r2SCAN molecular dynamics gives the recoil ejection of HCl from the surface of initially bare amorphous HfO2, then with 10.0 HCl per nm² added (single trajectory, 0.4014 eV kick to the whole HCl along the outward normal, not covalently bound, Cl 1.31 Å below the topmost atom, 1.19 nm² surface cell at 0 K) (remark: may be off, as the trajectory didn't conserve energy well; a learned potential made the glass) a restoring force on the HCl group at t = 355.3 fs of 0.05 eV/Å and a restoring force on the HCl group at t = 434.8 fs of 0.05 eV/Å.